Simulation summary

Calculations on monoclinic RuAsTe [P2₁/c] with PBEsol yield a lowest zone-center optical phonon frequency (negative if imaginary) of 96.24 cm-1.
With HSE06, we obtain for monoclinic NaLiZnGeSe₄ [Pc] a computed E_g of 2.78 eV.
Calculations on hexagonal BaNiSe₃ [P6₃/mmc] with PBEsol yield a volume of 22.9 Å³/atom.
With SCAN+rVV10, we obtain for tetragonal NbMo₂Pt [P4₂/mmc] a computed E_g of 0.00 eV.
Calculations on monoclinic InTaSe₄ [P2/c] (ε = +2% along [100], all other strain components zero) with r2SCAN yield an avg. NN distance r_NN of 2.562 Å, a shortest In–neighbor distance in the first coordination shell of 2.687 Å and a maximum first-shell bond length around indium of 2.880 Å.
With sX-LDA, we obtain for triclinic Mg₂Zn₃CdSe₄Te₂ [P1] a computed E_g of 2.07 eV.
Calculations on trigonal SrMn₂Sb₂ [P3̄m1] with MS0 (remark: not the ground state; doubtful: it relaxed to a cell whose proportions differ from the given one's by over 8%) yield a net magnetic moment μ of 1.97 μ_B/atom.
With PBEsol, we obtain for tetragonal Ca₄GaSb [P4/mmm] a heat of formation of -0.60 eV atom⁻¹.
With MS2, we obtain for CuZn2GaS4 [I-4] a computed direct band gap of 1.444 eV.
Calculations on KNaMg2P2 [P4mm] with AM05 yield a volume of 23.2 Å³/atom.
Calculations on cubic NbV₂ [Fd3̄m] with optB88-vdW (remark: without LO-TO splitting) yield a highest-frequency Γ mode without LO–TO splitting of 346 cm-1.
Calculations on rhombohedral Hg₇S₃SeTe₃ [R3m] with PET-OMat-S (machine-learned potential) yield an elastic stiffness c44 of 12.47 GPa, a ν_VRH of 0.337, a polycrystalline longitudinal sound velocity of 2.806 km/s, a transverse elastic wave velocity in the polycrystal of 1.391 km/s and a Debye temperature (elastic) of 146.9 K.
Calculations on cubic Ti₃AlC [Pm3̄m] (ε = +2.25% along [110], all other strain components zero) with r2SCAN yield a density of electronic states g(E) within roughly 0.2 eV on either side of the Fermi level of 0.600 states/eV per atom, an E_strain of 6.504 meV/atom and a tension-positive uniaxial stress of 6.205 GPa.
With MACE-MPA-0 (machine-learned potential), we obtain for tetragonal Sc₄Co [I4/m] an elastic stiffness c44 of 25.30 GPa, a ν_VRH of 0.335, a polycrystalline longitudinal sound velocity of 4.705 km/s, a transverse elastic wave velocity in the polycrystal of 2.345 km/s and a Debye temperature (elastic) of 284.3 K.
With TM, we obtain for tetragonal CuIn₂ [I4/mcm] (at the lattice parameters of AuIn₂) a density of electronic states g(E) within roughly 0.2 eV on either side of the Fermi level of 0.398 states/eV per atom.
Calculations on tetragonal Rh₄Ni [I4/m] with HSE06 yield a lowest zone-center optical phonon frequency (negative if imaginary) of 133.6 cm-1.
Calculations on hexagonal YPdP [P6₃/mmc] with WC (remark: without LO-TO splitting) yield a highest-frequency Γ mode without LO–TO splitting of 329 cm-1.
Calculations on rhombohedral Cu₅Ge [R32] (under biaxial strain of +2.4% in the (0001) plane, other dimensions fixed) with r2SCAN yield an avg. NN distance r_NN of 2.584 Å, a shortest Ge–neighbor distance in the first coordination shell of 2.590 Å and a maximum first-shell bond length around germanium of 2.634 Å.
With PBEsol, we obtain for MgOF [C2/m] a volume of 9.9 Å³/atom.
Calculations on trigonal In₆PN₄Sb [P3m1] with PBEsol yield a volume of 19.4 Å³/atom.
Calculations on orthorhombic Sc₃InO [Pmmm] with rev-vdW-DF2 yield a heat of formation of -1.53 eV atom⁻¹.
Calculations on LiBiF4 [I41/amd] with r2SCAN yield a directional harmonic mean hole mass ⟨1/m_h*⟩⁻¹ of 3.248 m₀.
Calculations on hexagonal MnGeN₂ [P6₃/mmc] with PET-OMat-S (machine-learned potential) (remark: without LO-TO splitting) yield a highest-frequency Γ mode without LO–TO splitting of 652 cm-1.
Calculations on rhombohedral TlAg₂InCl₆ [R3̄] with PBEsol yield a volume of 28.2 Å³/atom.